First-principles data

We ran G0W0@ωB97X-D3(BJ)//ωB97X-D3(BJ) on gaseous Rh(Me-amd)2 (name: bis(N,N'-dimethylacetamidinato)rhodium) (remark: not checked against measurements) and found that its binding energy of occupied level 7 counted down from the HOMO, degenerate levels counted once is 7.5 eV, its binding energy of occupied level 8 counted down from the HOMO, degenerate levels counted once is 7.9 eV, its binding energy of occupied level 9 counted down from the HOMO, degenerate levels counted once is 7.9 eV, its binding energy of occupied level 10 counted down from the HOMO, degenerate levels counted once is 8.3 eV, its binding energy of occupied level 11 counted down from the HOMO, degenerate levels counted once is 9.3 eV and its binding energy of occupied level 12 counted down from the HOMO, degenerate levels counted once is 9.4 eV. We ran G0W0@ωB97X-D3(BJ)//ωB97X-D3(BJ) on gaseous BMe2(OMe) (name: methoxydimethylborane) and found that its binding energy of occupied level 7 counted down from the HOMO, degenerate levels counted once is 14.2 eV, its binding energy of occupied level 8 counted down from the HOMO, degenerate levels counted once is 14.8 eV, its binding energy of occupied level 9 counted down from the HOMO, degenerate levels counted once is 15.9 eV, its binding energy of occupied level 10 counted down from the HOMO, degenerate levels counted once is 16.0 eV and its binding energy of occupied level 11 counted down from the HOMO, degenerate levels counted once is 17.5 eV. When gaseous GeMe3(O2CH) (name: (formato)trimethylgermane) is calculated with G0W0@ωB97X-D3(BJ)//ωB97X-D3(BJ), the binding energy of occupied level 7 counted down from the HOMO, degenerate levels counted once is 14.6 eV, the binding energy of occupied level 8 counted down from the HOMO, degenerate levels counted once is 14.6 eV, the binding energy of occupied level 9 counted down from the HOMO, degenerate levels counted once is 15.3 eV, the binding energy of occupied level 10 counted down from the HOMO, degenerate levels counted once is 16.5 eV and the binding energy of occupied level 11 counted down from the HOMO, degenerate levels counted once is 17.3 eV. We ran G0W0@ωB97X-D3(BJ)//ωB97X-D3(BJ) on gaseous PH2(OiPr) (name: isopropoxyphosphine) and found that its binding energy of occupied level 7 counted down from the HOMO, degenerate levels counted once is 14.1 eV, its binding energy of occupied level 8 counted down from the HOMO, degenerate levels counted once is 15.5 eV, its binding energy of occupied level 9 counted down from the HOMO, degenerate levels counted once is 15.9 eV, its binding energy of occupied level 10 counted down from the HOMO, degenerate levels counted once is 16.8 eV and its binding energy of occupied level 11 counted down from the HOMO, degenerate levels counted once is 19.5 eV. When gaseous HfCl2Br2 (name: dibromodichlorohafnium) is calculated with G0W0@ωB97X-D3(BJ)//ωB97X-D3(BJ) (remark: not checked against measurements), the binding energy of occupied level 7 counted down from the HOMO, degenerate levels counted once is 12.9 eV, the binding energy of occupied level 8 counted down from the HOMO, degenerate levels counted once is 13.1 eV, the binding energy of occupied level 9 counted down from the HOMO, degenerate levels counted once is 13.5 eV, the binding energy of occupied level 10 counted down from the HOMO, degenerate levels counted once is 14.1 eV, the binding energy of occupied level 11 counted down from the HOMO, degenerate levels counted once is 24.0 eV and the binding energy of occupied level 12 counted down from the HOMO, degenerate levels counted once is 25.0 eV. When gaseous SiFBr3 (name: tribromofluorosilane) is calculated with G0W0@ωB97X-D3(BJ)//ωB97X-D3(BJ), the binding energy of occupied level 7 counted down from the HOMO, degenerate levels counted once is 16.8 eV and the binding energy of occupied level 8 counted down from the HOMO, degenerate levels counted once is 19.2 eV. When gaseous Mn(OH)(acac) (name: (acetylacetonato)(hydroxo)manganese) is calculated with G0W0@ωB97X-D3(BJ)//ωB97X-D3(BJ) (remark: not checked against measurements), the binding energy of occupied level 7 counted down from the HOMO, degenerate levels counted once is 10.6 eV, the binding energy of occupied level 8 counted down from the HOMO, degenerate levels counted once is 11.0 eV, the binding energy of occupied level 9 counted down from the HOMO, degenerate levels counted once is 11.4 eV, the binding energy of occupied level 10 counted down from the HOMO, degenerate levels counted once is 11.5 eV, the binding energy of occupied level 11 counted down from the HOMO, degenerate levels counted once is 11.7 eV and the binding energy of occupied level 12 counted down from the HOMO, degenerate levels counted once is 12.2 eV. We ran G0W0@ωB97X-D3(BJ)//ωB97X-D3(BJ) on gaseous IrH(chd) (name: (1,3-cyclohexadiene)hydridoiridium) (remark: not checked against measurements) and found that its binding energy of occupied level 7 counted down from the HOMO, degenerate levels counted once is 11.8 eV, its binding energy of occupied level 8 counted down from the HOMO, degenerate levels counted once is 12.3 eV, its binding energy of occupied level 9 counted down from the HOMO, degenerate levels counted once is 12.6 eV, its binding energy of occupied level 10 counted down from the HOMO, degenerate levels counted once is 13.0 eV, its binding energy of occupied level 11 counted down from the HOMO, degenerate levels counted once is 14.2 eV and its binding energy of occupied level 12 counted down from the HOMO, degenerate levels counted once is 14.9 eV. We ran G0W0@ωB97X-D3(BJ)//ωB97X-D3(BJ) on gaseous AsHPh (name: hydrido(phenyl)arsenic) (remark: not checked against measurements) and found that its binding energy of occupied level 7 counted down from the HOMO, degenerate levels counted once is 12.4 eV, its binding energy of occupied level 8 counted down from the HOMO, degenerate levels counted once is 12.8 eV, its binding energy of occupied level 9 counted down from the HOMO, degenerate levels counted once is 13.7 eV, its binding energy of occupied level 10 counted down from the HOMO, degenerate levels counted once is 14.7 eV, its binding energy of occupied level 11 counted down from the HOMO, degenerate levels counted once is 15.4 eV and its binding energy of occupied level 12 counted down from the HOMO, degenerate levels counted once is 17.0 eV. We ran G0W0@ωB97X-D3(BJ)//ωB97X-D3(BJ) on gaseous Co(CO)(NO)(SMe2) (name: carbonyl(dimethyl sulfide)(nitrosyl)cobalt) (remark: not checked against measurements; spin-contaminated) and found that its binding energy of occupied level 7 counted down from the HOMO, degenerate levels counted once is 8.4 eV, its binding energy of occupied level 8 counted down from the HOMO, degenerate levels counted once is 8.8 eV, its binding energy of occupied level 9 counted down from the HOMO, degenerate levels counted once is 9.6 eV, its binding energy of occupied level 10 counted down from the HOMO, degenerate levels counted once is 10.4 eV, its binding energy of occupied level 11 counted down from the HOMO, degenerate levels counted once is 10.6 eV and its binding energy of occupied level 12 counted down from the HOMO, degenerate levels counted once is 12.8 eV. When gaseous Hf(NH2)2 (name: diamidohafnium) is calculated with G0W0@ωB97X-D3(BJ)//ωB97X-D3(BJ) (remark: not checked against measurements; the spin-orbit correction may lower a closed shell slightly too much), the binding energy of occupied level 7 counted down from the HOMO, degenerate levels counted once is 25.8 eV. When gaseous Ru(EtCp)Et(CO) (name: carbonyl(ethyl)(ethylcyclopentadienyl)ruthenium) is calculated with G0W0@ωB97X-D3(BJ)//ωB97X-D3(BJ) (remark: not checked against measurements), the binding energy of occupied level 7 counted down from the HOMO, degenerate levels counted once is 12.4 eV, the binding energy of occupied level 8 counted down from the HOMO, degenerate levels counted once is 12.5 eV, the binding energy of occupied level 9 counted down from the HOMO, degenerate levels counted once is 12.6 eV, the binding energy of occupied level 10 counted down from the HOMO, degenerate levels counted once is 13.1 eV, the binding energy of occupied level 11 counted down from the HOMO, degenerate levels counted once is 13.4 eV and the binding energy of occupied level 12 counted down from the HOMO, degenerate levels counted once is 13.9 eV. We ran G0W0@ωB97X-D3(BJ)//ωB97X-D3(BJ) on gaseous WF5(NHtBu) (name: (tert-butylamido)pentafluorotungsten) (remark: not checked against measurements) and found that its binding energy of occupied level 7 counted down from the HOMO, degenerate levels counted once is 14.0 eV, its binding energy of occupied level 8 counted down from the HOMO, degenerate levels counted once is 14.5 eV, its binding energy of occupied level 9 counted down from the HOMO, degenerate levels counted once is 14.5 eV, its binding energy of occupied level 10 counted down from the HOMO, degenerate levels counted once is 14.8 eV, its binding energy of occupied level 11 counted down from the HOMO, degenerate levels counted once is 15.0 eV and its binding energy of occupied level 12 counted down from the HOMO, degenerate levels counted once is 15.4 eV. When gaseous BHEt2 (name: diethylborane) is calculated with G0W0@ωB97X-D3(BJ)//ωB97X-D3(BJ), the binding energy of occupied level 7 counted down from the HOMO, degenerate levels counted once is 15.4 eV and the binding energy of occupied level 8 counted down from the HOMO, degenerate levels counted once is 16.2 eV. When gaseous Sc(vinyl)Cl2 (name: dichloro(vinyl)scandium) is calculated with G0W0@ωB97X-D3(BJ)//ωB97X-D3(BJ) (remark: not checked against measurements), the binding energy of occupied level 7 counted down from the HOMO, degenerate levels counted once is 15.0 eV, the binding energy of occupied level 8 counted down from the HOMO, degenerate levels counted once is 16.8 eV, the binding energy of occupied level 9 counted down from the HOMO, degenerate levels counted once is 19.8 eV, the binding energy of occupied level 10 counted down from the HOMO, degenerate levels counted once is 23.8 eV, the binding energy of occupied level 11 counted down from the HOMO, degenerate levels counted once is 24.0 eV and the binding energy of occupied level 12 counted down from the HOMO, degenerate levels counted once is 25.2 eV. We ran G0W0@ωB97X-D3(BJ)//ωB97X-D3(BJ) on gaseous As(SiMe3)Cl2 (name: dichloro(trimethylsilyl)arsine) and found that its binding energy of occupied level 7 counted down from the HOMO, degenerate levels counted once is 13.8 eV, its binding energy of occupied level 8 counted down from the HOMO, degenerate levels counted once is 13.8 eV, its binding energy of occupied level 9 counted down from the HOMO, degenerate levels counted once is 14.3 eV, its binding energy of occupied level 10 counted down from the HOMO, degenerate levels counted once is 14.8 eV, its binding energy of occupied level 11 counted down from the HOMO, degenerate levels counted once is 15.9 eV and its binding energy of occupied level 12 counted down from the HOMO, degenerate levels counted once is 19.2 eV.